Simulation summary

Task: estimate the DFT-r2SCAN result for tetragonal Co₅Zn₂AlB₂ in P4/mbm.
Answer: Al quadrupolar coupling constant CQ (absolute value) 0.303 MHz, highest Al NQR frequency 0.091 MHz, Vzz at the B nucleus 0.42 ×10²¹ V/m², EFG asymmetry parameter η at the B site 0.64, B quadrupolar coupling constant CQ (absolute value) 0.415 MHz and highest B NQR frequency 0.221 MHz

Task: estimate the DFT-r2SCAN result for hexagonal Hf₃Zr₃CuSb₂ in P-62m.
Answer: Zr quadrupolar coupling constant CQ (absolute value) 13.7 MHz, highest Zr NQR frequency 4.00 MHz, Vzz at the Cu nucleus -0.96 ×10²¹ V/m², EFG asymmetry parameter η at the Cu site 0.00, Cu quadrupolar coupling constant CQ (absolute value) 5.13 MHz and highest Cu NQR frequency 2.56 MHz